compound, theory, remark, bond dissociation energy at 0 K [eV]
the gas-phase dissociation Al(nPr)Cl2 → Al(nPr)Cl + Cl, r²SCAN-D4//ωB97X-D3(BJ), not checked against measurements, 5.01
gas-phase dissociation MoCp2Me → MoCp2 + CH3, ωB97M-V//ωB97X-D3(BJ), not checked against measurements, 1.80